Within transition-state theory on HSE06-D3(BJ)//r2SCAN+rVV10, the reaction C3H9OSi* + H2O → C3H10OSi + OH* at a full inhibitor layer of (dimethylamino)trimethylsilane (bound by SiMe3(NMe2) + H* → SiC3H9* + C2H7N; 2.7 per nm²) on a-MoO3 surface (4.1 OH nm⁻²) representing the native oxide of molybdenum (1.46 nm² surface unit cell, gas-phase pressure of 10 Pa) (remark: r2SCAN+rVV10 missed its lab check on layers' densities and losses; a higher saddle may lie on the way; one patch of a glass that a learned potential made) is found to have a Arrhenius activation energy of the reaction from the adsorbed state (250 °C) of 0.22 eV, a log10 of the rate constant of the reaction from the adsorbed state in s⁻¹ (250 °C) of 9.8, a log10 of the reverse rate constant in s⁻¹ (250 °C) of 9.1 and a log10 of the reaction probability per collision (250 °C) of -4.2.
An O atom (bonded to 2 Si at 1.67 Å and 1 Na at 2.37 Å; bonded to the added Na; 4.3 Å into the amorphous SiO2 from the interface) at interstitial Na (charge +1; 2.9 Å into the amorphous SiO2 from the interface) in a stack of Si3N4 capped with SiO2 was studied in r2SCAN ΔSCF on HSE06 geometries (remark: atoms' shifts narrowly missed their lab check; one small model of the interface), where its core-level O 1s binding-energy shift (relative to the mean line inside the amorphous SiO2 without the defect) equals 0.91 eV.